Formula & System & Theory & Remark & Result \\
\hline
vacuum-separated ZrO2 (100) slab containing 6 cation planes and constructed from the antipolar orthorhombic structure (space group Pbca) & indexing cell 10.1 Å × 5.3 Å × 5.1 Å, O-to-NH substitution density of 1 per 27 Å² per side & one-shot HSE06 on r²SCAN+rVV10 orbitals and geometries & not checked against measurements & E_surf (mean of both faces, relative to the crystal and free NH3 and H2O at 0 K) 2.47 J/m2; energy with respect to the bulk monoclinic (P21/c) phase and isolated NH3 and H2O molecules at 0 K 742.5 meV per cation; ΔE_bulk of the parent phase relative to the m-phase (P21/c) 54.5 meV per cation; ΔE_rxn of the bare slab with NH3, evolving H2O, per O exchanged for NH (negative if exothermic) 1.196 eV \\
m-HfO2 (111) slab in vacuum (P21/c, 5 cation layers) & NH groups replacing surface oxygen one for one, 4 per 49 Å² on each face & one-shot HSE06 on r²SCAN+rVV10 orbitals and geometries & not checked against measurements & E_surf (mean of both faces, relative to the crystal and free NH3 and H2O at 0 K) 2.68 J/m2; energy with respect to the bulk monoclinic (P21/c) phase and isolated NH3 and H2O molecules at 0 K 814.0 meV per cation; ΔE_rxn of the bare slab with NH3, evolving H2O, per O exchanged for NH (negative if exothermic) 1.011 eV \\